Calculations on Ta2S (space group P4/nmm, tetragonal) with vdW-DF3-opt2 yield a density of 13.00 g/cm³, an energy above competing phases of 38 meV/atom and a states at Fermi level of 0.64 per eV per atom. With DFT (r2SCAN), we obtain for Lu3SiC (space group Cmcm, orthorhombic) a density of 9.43 g/cm³, an energy above competing phases of 12 meV/atom, a cohesive energy of 5.67 eV/atom and a states at Fermi level of 0.37 per eV per atom. Calculations on BaCo2Si2 (space group I4/mmm, tetragonal) with DFT (r2SCAN) yield a density of 5.53 g/cm³, a cohesive energy of 4.57 eV/atom and a states at Fermi level of 0.294 per eV per atom. Calculations on Ti3OsSi3 (space group Cmcm) with DFT (r2SCAN) yield a density of 6.69 g/cm³, a cohesive energy of 5.88 eV/atom and a states at Fermi level of 0.576 per eV per atom.